Computed values

* hexagonal gallium nitride, Cr incorporated on the Ga sublattice, charge state 0, 3 unpaired spins: HSE06 (remark: from a small supercell, whose images affect the defect strongly; the force constants are rough) on-site force constant of Cr (softest direction) 16.2 eV/Å², on-site force constant of Cr (intermediate direction) 17.2 eV/Å², on-site force constant of Cr (stiffest direction) 20.9 eV/Å²